Simulation summary

the reaction Al(N(CH3)2)(iPr-amd)* → Al(N(CH3)2)* + iPr-amd* on Al/Ni-terminated NiAl(110), iPr-amd: N,N'-diisopropylacetamidinate by rev-vdW-DF2 (remark: the saddle has no imaginary mode on a rigid slab; DFT didn't follow the whole path) -> length of the breaking Al-N bond in the transition state 3.59 Å, net Bader charge of the adsorbate at the transition state -0.21 e, zero-point energy correction to the forward activation energy -0.07 eV
ligand dissociation step Al(N(CH3)2)F2_ads → AlF2_ads + N(CH3)2_ads on the Al-terminated RuAl(100) slab by rev-vdW-DF2 -> length of the breaking Al-N bond in the transition state 3.08 Å, TS imaginary mode frequency with a frozen slab (absolute value) 148 cm⁻¹, net Bader charge of the adsorbate at the transition state -0.57 e, zero-point energy correction to the forward activation energy -0.06 eV